HSE06 hybrid DFT gives the C_Ge–N_Ge complex in diamond-cubic Ge in Fd-3m, No. 227 (at the measured lattice, charge 0, spin 1/2, about C3v symmetry, nucleus: Ge with 4 Ge at 2.45 Å, 7.51 Å from the atom with the most spin, mean of 3 alike) a net spin on the atom (in its Voronoi cell) of 0.006 electrons and a net p spin on the atom (in its PAW sphere) of 0.003 electrons.
r2SCAN on HSE06 geometries gives the Cl_O–Si_Al complex in sapphire (Al2O3) (charge +1, spin 1/2, about C1 symmetry, nucleus: Si with 3 O at 1.68 to 1.73 Å and 1 Cl at 2.38 Å, part of the defect and with the most spin) (remark: this charge is never the stable one) a net spin on the atom (in its Voronoi cell) of 0.524 electrons.
HSE06 hybrid DFT predicts that Sn_P in cubic GaP (charge +1, spin 1, about C3v symmetry, nucleus: P with 4 Ga at 2.34 to 2.36 Å, 3.9 Å from the atom with the most spin, mean of 3 alike) (remark: the ground state is unsure) has a net spin on the atom (in its Voronoi cell) of 0.017 electrons and a net p spin on the atom (in its PAW sphere) of 0.011 electrons.
DD-PBE0 on HSE06 geometries predicts that the Hf_La–O_i complex in hexagonal La2O3 (charge +2, spin 1/2, about C1 symmetry, nucleus: Hf with 6 O at 2.05 to 2.27 Å, part of the defect, 3.2 Å from the atom with the most spin) has a net spin on the atom (in its Voronoi cell) of -0.010 electrons.